Simulation summary

compound	symmetry	case	theory	result
OsBiSe	P2<sub>1</sub>/c	(010) facet, 6.4 Å thin film	PBEsol	EA 4.43 eV
hexagonal ditantalum nitride	P-31m	Ge<sub>Ta</sub> center, on 1 of 18 sublattice sites	PBEsol	ΔE<sub>sub</sub> 3.04 eV